Simulation summary

Crystal, Case, Functional, Remark, Result
Ga-Zn-O in the amorphous phase (Ga:Zn at. ratio 2:1), "O atom (of a hydroxyl; neighbours Ga at 1.89 Å (which has 5 O), Zn at 1.95 Å (4 O); H at 0.968 Å; 0.97 Å from the defect) at interstitial H (charge +1; as a hydroxyl; nearest metals Zn at 2.4 Å, Ga at 2.4 Å, Ga at 2.6 Å, Zn at 2.6 Å and Ga at 2.8 Å)", HSE06 on r2SCAN geometries, such values missed their lab check; a learned potential made the glass; includes a lasting rearrangement of the glass, quadrupole coupling C_Q of ¹⁷O 7.34 MHz; field-gradient asymmetry η 0.68
amorphous 10:1:1 indium-gallium-zinc oxide, "O atom (bonded to 3 In and 1 Zn; 3.38 Å from the defect) at an O vacancy holding one H (charge +1; as H on metal; the missing O was bonded to 4 In; nearest metals In at 2.1 Å, In at 2.1 Å, In at 2.5 Å, In at 2.9 Å and Zn at 3.7 Å)", DFT-r2SCAN, such values missed their lab check; a learned potential made the glass, quadrupole coupling C_Q of ¹⁷O -1.67 MHz; field-gradient asymmetry η 0.67
amorphous 3:1:1 indium-gallium-zinc oxide, "O atom (bonded to 1 In, 1 Ga and 1 Zn; 3.24 Å from the defect) at an O vacancy with one H 3.9 Å away (charge -1; as H on metal; the missing O was bonded to 2 In and 1 Zn; the metals nearest to the vacant site are Ga at 1.1 Å, Zn at 1.8 Å, Zn at 2.0 Å, In at 3.3 Å and Zn at 3.4 Å)", DFT-r2SCAN, "such values missed their lab check; a learned potential made the glass; it may ionize in a larger cell; metals trap two of the electrons, and in HSE06 such forms are almost never as stable as charge +1", quadrupole coupling C_Q of ¹⁷O 4.84 MHz; field-gradient asymmetry η 0.52
In-Zn-O in the amorphous phase (In:Zn at. ratio 1:5), "O atom (bonded to 1 In and 3 Zn; to 2 In and 2 Zn without the defect; 2.80 Å from the defect) at an O vacancy holding one H (charge -1; as H on metal; the missing O was bonded to 2 In and 1 Zn; nearest metals In at 1.7 Å, Zn at 1.8 Å, In at 2.6 Å, Zn at 2.8 Å and In at 3.0 Å)", LAK on r2SCAN geometries, "such values missed their lab check; a learned potential made the glass; it may ionize in a larger cell; metals trap two of the electrons, and in HSE06 such forms are almost never as stable as charge +1", quadrupole coupling C_Q of ¹⁷O 2.15 MHz